Calculated properties

CaPdAl3 [I4mm] was studied in r2SCAN, where its states at the Fermi level per eV per atom of its element (Ca 3d) equals 0.36, its states at the Fermi level per eV per atom of its element (Pd 4d) equals 0.17 and its states at the Fermi level per eV per atom of its element (Al 3p) equals 0.38. ordered LaMg0.75Zn0.25 [P4/mmm] was studied in r2SCAN, where its colour CIELAB (L*) equals 82, its colour CIELAB (a*) equals 1, its colour CIELAB (b*) equals 0.00 and its colour CIELAB (C*) equals 1. double perovskite WNiHoNaO6 was studied in r²SCAN+U shifted to the HSE06 gap, where its refractive index at 589 nm (nearly perpendicular to the ab plane) equals 2.14, its refractive index at 589 nm (at 6° from a) equals 2.17 and its refractive index at 589 nm (along b) equals 2.20. SnIn5Mg6 [Immm] was studied in r2SCAN, where its mean Bader basin volume (Mg) equals 8.2 Å³, its mean Bader basin volume (In) equals 36.8 Å³ and its mean Bader basin volume (Sn) equals 40.4 Å³. Within r²SCAN+rVV10, Au2RaF12 [P-4m2] is found to have a distance to the next valence band of 0.00 eV. SmLi2SbSe4 [P2/m] was studied in r2SCAN, where its distance to the next valence band equals 1.19 eV. AgPt2NiSc4 [R-3m] was studied in r2SCAN, where its plasma frequency equals 4.89 eV, its rms Fermi velocity equals 5.13 ×10⁵ m/s, its resistivity times mean free path equals 11.3 ×10⁻¹⁶ Ω m², its lowest plasma frequency equals 4.71 eV, its highest plasma frequency equals 4.98 eV and its resistivity times mean free path along best axis equals 10.8 ×10⁻¹⁶ Ω m². K3Bi3ZrS8 [R-3m] was studied in r²SCAN+rVV10 shifted to the HSE06 gap, where its calculated onset above band gap equals 0.30 eV, its onset of direct absorption at 10 per μm equals 2.87 eV, its direct absorption at 589 nm equals 0.00 per μm and its efficiency of an ideal solar cell 0.5 μm thick by direct absorption equals 5.8 %.